Calculated properties

1. Pt(111)/w-Al0.67Sc0.33N(0001)/Pt(111) capacitor in short circuit, 8 cation planes thick, ordered alloy with zigzag chains of the rarer cation, fcc Pt strained to fit the film, abrupt single-domain model, with Ga in place of all the outermost cations at its top interface, polarized toward the top interface: HSE06 band edges on the r2SCAN+rVV10 line-up (remark: this method missed its lab check) E_C − E_F at the interface that the polarisation points away from 2.13 eV, electron Schottky barrier height with polarization pointing toward the interface 2.63 eV, hole barrier Φ_h at the interface with negative bound polarization charge 2.08 eV, φ_Bp at the interface where P points from the film into the electrode 1.58 eV
2. short-circuited TiN(111)/Pca2_1-ZrO2(001)/TiN(111) heterostructure with each electrode terminated by its Ti plane, 8 cation planes thick, rock-salt TiN strained to fit the film, abrupt single-domain model, polarization counted from cubic fluorite, with 1/2 O removed and 1/2 N added for each outermost cation at its top interface, polarized toward the top interface: PBEsol with a finer k-mesh on r2SCAN+rVV10 geometries (remark: the same calculation in HSE06 missed its lab check; a band edge is near the Fermi level in r2SCAN+rVV10, so carriers may spill into the film; electrons in the film probably pin an interface's barrier) E_C − E_F at the interface that the polarisation points away from 0.73 eV, electron Schottky barrier height with polarization pointing toward the interface 0.19 eV, hole barrier Φ_h at the interface with negative bound polarization charge 3.14 eV, φ_Bp at the interface where P points from the film into the electrode 3.67 eV
3. a shorted capacitor of polar (Pca21) Hf0.5Zr0.5O2 (001) between W(110) electrodes, 8 cation planes thick, ordered alloy, bcc W strained to fit the film, abrupt single-domain model, polarization counted from cubic fluorite, with 1/2 F added for each outermost cation at its top interface, polarized toward the top interface: PBEsol with a finer k-mesh on r2SCAN+rVV10 geometries (remark: the same calculation in HSE06 missed its lab check) electron Schottky barrier height with polarization pointing toward the interface 1.89 eV
4. a shorted capacitor of wurtzite Al0.67Sc0.33N (0001) between Mo(110) electrodes, 8 cation planes thick, ordered alloy with zigzag chains of the rarer cation, bcc Mo strained to fit the film, abrupt single-domain model, with 1/3 N removed for each outermost cation at its top interface, polarized toward the top interface: PBEsol with a finer k-mesh on r2SCAN+rVV10 geometries (remark: the same calculation in HSE06 missed its lab check) E_C − E_F at the interface that the polarisation points away from 0.84 eV, electron Schottky barrier height with polarization pointing toward the interface 0.78 eV, hole barrier Φ_h at the interface with negative bound polarization charge 1.98 eV, φ_Bp at the interface where P points from the film into the electrode 2.04 eV